Calculated properties

triclinic FeNa$_{2}$GeCl$_{6}$ (P1, #1) | r2SCAN+U | distance to the next valence band of its spin 0.12 eV
hexagonal Ti$_{5}$Te (P$\bar{6}$2m, #189) | r2SCAN | width of hyperbolic range 0.00 eV | mean interband ε2 from 800 to 2500 nm 42
triclinic C$_{16}$H$_{17}$F$_{3}$N$_{2}$O$_{2}$ (P$\bar{1}$, #2) | r2SCAN+rVV10 | mean Bader basin volume (C) 9.0 Å³ | mean Bader basin volume (H) 6.5 Å³ | mean Bader basin volume (O) 16.0 Å³ | mean Bader basin volume (N) 12.0 Å³ | mean Bader basin volume (F) 14.9 Å³
WMoMn4 (F-43m) | r2SCAN | states at the Fermi level per eV per atom of its element (W 5d) 0.59 | states at the Fermi level per eV per atom of its element (Mo 4d) 0.61 | states at the Fermi level per eV per atom of its element (Mn 3d) 0.57
V2Mn2Ga (I4mm) | r2SCAN | field gradient Vzz (Ga) -4.67 ×10²¹ V/m² | field gradient's asymmetry (Ga) 0.00 | quadrupole coupling size (Ga) 19.3 MHz | highest NQR line (Ga) 9.64 MHz
cubic SnAu$_{2}$Sc (Fm$\bar{3}$m, #225) | r2SCAN | colour CIELAB (L*) 83 | colour CIELAB (a*) -1 | colour CIELAB (b*) 10 | colour CIELAB (C*) 10
Pt7Cu3 (C2/m) | r2SCAN | permittivity at 633 nm (ε1) -19 | permittivity at 633 nm (ε2) 23
monoclinic PtBa$_{6}$P$_{2}$ (C2/m, #12) | r2SCAN+rVV10 | elastic constant (C44) 5.8 GPa | elastic constant (C55) 10.7 GPa | elastic constant (C66) 6.3 GPa | elastic constant (C15) 1.4 GPa | elastic constant (C25) 2.8 GPa | elastic constant (C35) 4.6 GPa
rhombohedral ordered KI$_{0.5}$Br$_{0.5}$ (R$\bar{3}$m, #166) | r2SCAN+rVV10 | hole mass (in the ab plane) 1.9 m_e | hole mass (along c) 22 m_e
RaFe2AmO5 (P4/nmm) | r2SCAN+U | hole mass (in the ab plane) 18 m_e | hole mass (along c) 41 m_e
3R-TaS$_{2}$ | r2SCAN+rVV10 | field gradient Vzz (Ta) -17.4 ×10²¹ V/m² | field gradient's asymmetry (Ta) 0.11 | quadrupole coupling size (Ta) 1335 MHz | highest NQR line (Ta) 286 MHz
trigonal EuSr$_{3}$N$_{2}$I$_{2}$ (P3m1, #156), 151Eu nuclear gamma resonance (NGR) spectrum | r2SCAN+rVV10 | isomer shift against EuF3 (Eu) -9.1 mm/s | quadrupole coupling (Eu) 10.90 mm/s | field gradient Vzz (Eu) 8.67 ×10²¹ V/m² | field gradient's asymmetry (Eu) 0.00